1. (101) surface of α-cristobalite SiO<sub>2</sub> with 4.9 Q³ silanols per nm², reaction O-Ta(NMe2)4* + H2S → O-Ta(NMe2)3(SH)* + HNMe2 (co-reactant's ligand exchange; following O-H* + Ta(NMe2)5 → O-Ta(NMe2)4* + HNMe2; the grafted Ta is bonded to one O of the surface), cell area 1.63 nm²: transition-state theory on RPBE//r2SCAN+rVV10 (remark: r2SCAN+rVV10 missed its lab check on barriers; a lower path may exist) log10 reaction rate (s⁻¹ per free site, from the gas, 1 Torr, 100 °C) -0.2, log10 reaction rate (s⁻¹ per free site, from the gas, 1 Torr, 200 °C) 0.2, log10 reaction rate (s⁻¹ per free site, from the gas, 1 Torr, 300 °C) 0.5, log10 reaction rate (s⁻¹ per free site, from the gas, 1 Torr, 400 °C) 0.8
2. Ge(110) covered by 1 ML H (one per top Ge atom), etch step Br2(g) → Br (held as an anion, near the surface but with no covalent bond to it) + Br (on the site's own Ge and its neighbour Ge), with the surface's Ge-Ge parted (the first reaction of Br2 near the Ge-Ge back bond of (*Ge)(*GeH)2GeBr), 1.36 nm² supercell: transition-state theory on HSE06-D3(BJ)//r2SCAN+rVV10 with a ωB97M-V cluster correction (remark: r2SCAN+rVV10 missed its lab check on barriers; a lower path may exist; another bond may react more easily) log10 of the rate per empty site in s⁻¹ for gas-phase reactant at 1 Torr crossing the barrier at 25 °C -16.5, log10 of the rate per empty site in s⁻¹ for gas-phase reactant at 1 Torr crossing the barrier at 250 °C -8.6, log10 of the rate per empty site in s⁻¹ for gas-phase reactant at 1 Torr crossing the barrier at 600 °C -4.2, log10 of the first-order rate constant in s⁻¹ for reaction of the adsorbed reactant at 25 °C -10.2, log10 of the first-order rate constant in s⁻¹ for reaction of the adsorbed reactant at 250 °C -0.5, log10 of the first-order rate constant in s⁻¹ for reaction of the adsorbed reactant at 600 °C 4.7